{"formula": "barium nitride hydride (Ba2NH)", "sg": "R-3m, #166", "case": "(10-14)-oriented surface, outermost layer Ba, subsurface NH", "xc": "r2SCAN meta-GGA", "surface energy [J/m^2]": 0.3}
{"formula": "UNi2B2C", "sg": "I4/mmm, #139", "case": "(101)-oriented surface, outermost layer half a plane of U, subsurface Ni", "xc": "r2SCAN meta-GGA", "surface energy [J/m^2]": 2.3}
{"formula": "orthorhombic strontium stannate", "sg": "Pnma, #62", "case": "(001)-oriented surface, outermost layer 2 O, subsurface O", "xc": "r2SCAN meta-GGA", "surface energy [J/m^2]": 1.4}
{"formula": "CaZnOS", "sg": "P63mc", "case": "(11-20) surface, ending in CaZnOS over CaZnOS", "xc": "r2SCAN meta-GGA", "surface energy [J/m^2]": 0.8}
{"formula": "Ni3Sn-type La3Al", "sg": "P6_3/mmc, #194", "case": "(10-11)-oriented surface, outermost layer 2 La, subsurface La", "xc": "r2SCAN meta-GGA", "surface energy [J/m^2]": 0.9}
{"formula": "HfGeTe", "sg": "P4/nmm, #129", "case": "(001)-oriented surface, outermost layer Te, subsurface Hf", "xc": "r2SCAN meta-GGA", "surface energy [J/m^2]": 0.1}
{"formula": "YCo12B6 (yttrium cobalt boride)", "sg": "R-3m, #166", "case": "(10-11)-oriented surface, outermost layer half a plane of Y, subsurface 2 Co", "xc": "r2SCAN meta-GGA", "surface energy [J/m^2]": 2.5}
{"formula": "SrTaF7 (strontium tantalum fluoride)", "sg": "P2_1/m, #11", "case": "(10-1)-oriented surface, outermost layer F, subsurface 2 F, F, Ta, Sr and 2 F", "xc": "r2SCAN meta-GGA", "surface energy [J/m^2]": 0.4}
{"formula": "Yb-Cu-Cd compound YbCu4Cd", "sg": "F-43m, #216", "case": "(110)-oriented surface, outermost layer half a plane of Cu, subsurface YbCu2Cd", "xc": "r2SCAN meta-GGA", "surface energy [J/m^2]": 1.5}
{"formula": "potassium oxopentachlororhenate(V) (K2ReOCl5)", "sg": "Pnma, #62", "case": "(011)-oriented surface, outermost layer KCl, subsurface Cl and O", "xc": "r2SCAN+rVV10", "surface energy [J/m^2]": 0.2}
{"formula": "Ge4As2Te7", "sg": "R-3m", "case": "(0001) surface, ending in Te over As", "xc": "r2SCAN+rVV10", "surface energy [J/m^2]": 0.2}
{"formula": "BaAgScTe3", "sg": "P21/m", "case": "(10-1) surface, ending in Ba over Te", "xc": "r2SCAN+rVV10", "surface energy [J/m^2]": 0.6}
{"formula": "Sc3RuSi3 (scandium ruthenium silicide)", "sg": "Pnma, #62", "case": "(101)-oriented surface, outermost layer Ru, subsurface ScSi", "xc": "r2SCAN meta-GGA", "surface energy [J/m^2]": 1.6}
{"formula": "Ba-Pb compound BaPb", "sg": "Cmcm, #63", "case": "(001)-oriented surface, outermost layer BaPb, subsurface BaPb", "xc": "r2SCAN meta-GGA", "surface energy [J/m^2]": 0.5}
{"formula": "ScAsS3", "sg": "Pnma, #62", "case": "(101)-oriented surface, outermost layer As, subsurface S and S", "xc": "r2SCAN+rVV10", "surface energy [J/m^2]": 0.3}
{"formula": "InAlS3 (indium aluminum sulfide)", "sg": "Cmc2_1, #36", "case": "(010)-oriented surface, outermost layer S, subsurface S and Al", "xc": "r2SCAN+rVV10", "surface energy [J/m^2]": 0.1}
{"formula": "Ru4Al3B2 (ruthenium aluminum boride)", "sg": "P4/mmm, #123", "case": "(110)-oriented surface, outermost layer B, subsurface RuAl2", "xc": "r2SCAN meta-GGA", "surface energy [J/m^2]": 2.3}
{"formula": "low-temperature phase manganese bismuth", "sg": "P6_3/mmc, #194", "case": "(0001)-oriented surface, outermost layer half a plane of Mn, subsurface Bi", "xc": "r2SCAN meta-GGA", "surface energy [J/m^2]": 0.8}
{"formula": "LuPd2Si2 (lutetium palladium silicide)", "sg": "I4/mmm, #139", "case": "(101)-oriented surface, outermost layer half a plane of Lu, subsurface Pd", "xc": "r2SCAN meta-GGA", "surface energy [J/m^2]": 1.6}
{"formula": "SrPtSi (strontium platinum silicide)", "sg": "P2_13, #198", "case": "(110)-oriented surface, outermost layer Sr, subsurface SrPtSi", "xc": "r2SCAN meta-GGA", "surface energy [J/m^2]": 1.1}
{"formula": "antimony telluride (Sb2Te3)", "sg": "C2/m, #12", "case": "(001)-oriented surface, outermost layer 2 Te, subsurface Sb", "xc": "r2SCAN+rVV10", "surface energy [J/m^2]": 0.2}
{"formula": "InPO4·2H2O", "sg": "P2_1/c, #14", "case": "(010)-oriented surface, outermost layer H (out of OH2), subsurface half a plane of O, OH (out of OH2) and PO", "xc": "r2SCAN meta-GGA", "surface energy [J/m^2]": 0.5}
{"formula": "Rh2CuGe", "sg": "Fm-3m", "case": "(111) surface, ending in half a plane of Cu over Rh", "xc": "r2SCAN meta-GGA", "surface energy [J/m^2]": 2.0}
{"formula": "Mg3GeN", "sg": "Pm-3m, #221", "case": "(110)-oriented surface, outermost layer half a plane of Mg, subsurface MgGeN", "xc": "r2SCAN meta-GGA", "surface energy [J/m^2]": 1.2}